M-phase (P21/c) HfO2 (010) film with 12 layers of metal ions and vacuum on both sides, bare by r2SCAN+rVV10 (remark: not checked against measurements; the k-mesh can miss a band edge) → Eea relative to the bulk conduction-band edge (mean of both sides) 3.69 eV
freestanding (110)-oriented tetragonal ZrO2 (P42/nmc) thin film with a thickness of 6 cation layers, indexed on a 3.6 × 3.6 × 5.2 Å cell, 2×1 cell, bare, held to its symmetry by one-shot HSE06 on r2SCAN+rVV10 orbitals and geometries (remark: not checked against measurements; keeps its phase only while its symmetry is held; the k-mesh can miss a band edge) → Eea relative to the bulk conduction-band edge (mean of both sides) 3.42 eV
M-phase (P21/c) Hf0.5Zr0.5O2 (-101) film with 8 layers of metal ions and vacuum on both sides, Hf and Zr in alternate planes, with 1 × (O replaced by 2 Cl) on each face per 35 Å² cell by r2SCAN+rVV10 (remark: not checked against measurements; the k-mesh can miss a band edge) → Eea relative to the bulk conduction-band edge (mean of both sides) 4.72 eV
substrate-free GeO2 film (tetragonal rutile, P42/mnm) with (100) orientation and 6 layers of cations, bare by one-shot HSE06 on r2SCAN+rVV10 orbitals and geometries (remark: not checked against measurements; the k-mesh can miss a band edge) → Eea relative to the bulk conduction-band edge (mean of both sides) 5.87 eV
(100) slab in vacuum with 8 cation layers cleaved from bulk rock-salt MgO (space group Fm-3m), 2×2 cell, with 2 NH3 taken up on each face per 35 Å² cell by one-shot HSE06 on r2SCAN+rVV10 orbitals and geometries (remark: not checked against measurements; sensitive to the arrangement of H; the k-mesh can miss a band edge) → Eea relative to the bulk conduction-band edge (mean of both sides) -2.26 eV
suspended 12-cation-layer-thick TiO2 membrane cut parallel to the (110) plane of anatase (I41/amd), bare by r2SCAN+rVV10 (remark: not checked against measurements; the k-mesh can miss a band edge) → Eea relative to the bulk conduction-band edge (mean of both sides) 4.75 eV
a free-standing (11-20) film of 10 cation layers cut from wurtzite (P63mc) ZnO, with 3 H2O taken up on each face per 29 Å² cell by r2SCAN+rVV10 (remark: not checked against measurements; some molecules are loosely bound and turn easily; sensitive to the arrangement of H; the k-mesh can miss a band edge) → Eea relative to the bulk conduction-band edge (mean of both sides) 4.20 eV
a free-standing (11-20) film of 10 cation layers cut from wurtzite (P63mc) GaN, with 1 H2O taken up on each face per 29 Å² cell by r2SCAN+rVV10 (remark: not checked against measurements; sensitive to the arrangement of H; the k-mesh can miss a band edge) → Eea relative to the bulk conduction-band edge (mean of both sides) 4.65 eV